DFT results

When Na2ScSbTe4 (P2/m) is calculated with hybrid DFT (HSE06), the theoretical band gap is 1.4 eV.